Within MS2, Zr₂VC₂N in P3̄m1, No. 164 is found to have an enthalpy of formation of -1.1 eV per atom.

W₈NbMo in P1̄, No. 2 was studied in DFT-LDA, where its theoretical band gap E_g equals 0.0 eV.